Computed values

r2SCAN+rVV10 predicts that a Sc5Co2In4(1 0 0) slab [Pbam] (3.7 Å film) has a density of states within about 0.2 eV of the Fermi energy of 0.777 states/eV per atom, a spin polarization ratio near the Fermi energy of 32.52 % and a largest on-site spin moment of 0.874 Bohr magnetons.
DFT (r2SCAN) gives a Sc3PtGa5(10-10) slab [P-62m] (17.2 Å film) a density of states within about 0.2 eV of the Fermi energy of 0.392 states/eV per atom.
DFT (r2SCAN) gives a Ta3NbV(1 0 0) slab [C2/m] (19.8 Å film) a density of states within about 0.2 eV of the Fermi energy of 1.380 states/eV per atom.
BEEF-vdW predicts that a Mn6Co5Ni(0 0 1) slab [Immm] (6.0 Å film) has a density of states within about 0.2 eV of the Fermi energy of 1.095 states/eV per atom and a largest on-site spin moment of 3.461 Bohr magnetons.
DFT (r2SCAN) predicts that a (0001) film of Mn2Ga2Si (about 10 Å thick (on the ordered crystal's own axes), with Pb for the outermost Ga) has a density of states within about 0.2 eV of the Fermi energy of 0.581 states/eV per atom, a spin polarization ratio near the Fermi energy of -58.70 % and a largest on-site spin moment of 3.201 Bohr magnetons.
GAM predicts that a Sc3VRu4(1 1 0) slab [P4/mmm] (10.9 Å film) has a density of states within about 0.2 eV of the Fermi energy of 0.702 states/eV per atom.
AM05 predicts that the (110) surface of AgCu5 [Amm2] (5.5 Å film) (remark: doubtful) has a density of states within about 0.2 eV of the Fermi energy of 0.311 states/eV per atom.
rVV10 gives ordered InSbSe1.5Te1.5 [P1] a density of states within about 0.2 eV of the Fermi energy of 0.280 states/eV per atom.
DFT-LDA gives a CoPt5(1 1 0) slab [P4/mmm] (7.7 Å film) a density of states within about 0.2 eV of the Fermi energy of 1.436 states/eV per atom, a spin polarization ratio near the Fermi energy of -10.31 % and a largest on-site spin moment of 1.957 Bohr magnetons.
DFT (r2SCAN) predicts that a Pd8Zn2Sb(1 1 0) slab [C2/m] (7.7 Å film) has a density of states within about 0.2 eV of the Fermi energy of 0.405 states/eV per atom.
hybrid DFT (HSE06) predicts that a La5In3(1 0 1) slab [I4/mcm] (5.5 Å film) has a density of states within about 0.2 eV of the Fermi energy of 0.766 states/eV per atom.
hybrid DFT (HSE06) predicts that a MgPd2(0 0 1) slab [Pnma] (16.2 Å film) has a density of states within about 0.2 eV of the Fermi energy of 0.204 states/eV per atom.